{"compound": "O6SnSr2Zr", "space_group": "Pmm2, No. 25", "method": "PBEsol", "theoretical density [g/cm³]": 5.824, "avg. NN distance r_NN [angstrom]": 2.203, "lattice parameter a [angstrom]": 4.113, "b lattice parameter [angstrom]": 5.775, "unit-cell edge length c [angstrom]": 5.776, "mean first-shell distance ⟨R⟩ for the Sr site [angstrom]": 2.872}
{"compound": "BrClFH3Pb", "space_group": "Pnma, No. 62", "system": "pressure: 4 GPa", "method": "LDA", "electron effective mass [m0]": 0.77}